DFT results

When Pd on Si's site in α-quartz SiO2 (space group P3221) (net spin 1 μB at charge -1 and 0 μB at charge -2, in a metastable form at charge -2) is calculated with hybrid DFT (HSE06) (remark: a lower electronic state was found; a lower state was found; such energies were too low in their lab check), the vertical transition energy for radiative electron capture, initial charge state -1 is 1.33 eV, the Franck-Condon photoionization energy for electron release from charge -2 is 3.90 eV, the vertical optical emission energy, defect to valence band, charge -2 before capture is 3.92 eV and the vertical absorption energy for exciting a valence band electron to the defect at charge -1 is 6.49 eV.